* AuCuSnBi (P3m1, trigonal): DFT-r2SCAN energy of formation -0.01 eV per atom
* HgZnF4 (Cmmm): SevenNet-0 (machine-learned potential) energy of formation -1.81 eV per atom